formula & symmetry & system & method & result \\
\hline
rhombohedral Rb3K3HgF8 & R-3m & - & r2SCAN & average frequency weighted by the Rb partial VDOS 86 cm^-1; average frequency weighted by the K partial VDOS 133 cm^-1; average frequency weighted by the Hg partial VDOS 84 cm^-1; average frequency weighted by the F partial VDOS 197 cm^-1 \\
erniggliite (Tl2SnAs2S6) & - & calculated at 300 K & r²SCAN+rVV10 & lattice component of thermal conductivity (κ_l) 0.68 W/(m·K); monoisotopic lattice thermal conductivity 0.68 W/(m·K); phonon thermal conductivity for a grain size of 100 nm 0.62 W/(m·K); lattice heat diffusivity 0.44 mm²/s; constant-volume volumetric heat capacity ρc_v 1.52 MJ/(m³ K); heat-capacity-weighted phonon–phonon linewidth in per cent of frequency 6.0 \\
trigonal BiAlTeO6 & P312 & - & r2SCAN & ΔE_f -1.83 eV atom⁻¹ \\
trigonal PrAl2Si2 & P-3m1 & - & r2SCAN & λ 0.30; share of the total EPC constant due to the three lowest-frequency phonon branches 35 %; superconducting transition temperature neglecting 4f magnetic moments 0.00 K; anisotropic-gap critical temperature with the 4f electrons treated as non-magnetic 0.00 K; phonon-enhanced Sommerfeld coefficient 5.2 mJ/(K² mol of formula units); electronic density of states N(E_F) for both spin directions 0.34 per eV per atom \\